Computed values

r2SCAN+U run on CaAgVO4 in Fdd2 finished: density = 4.43 g/cm³, energy above competing phases = 22 meV/atom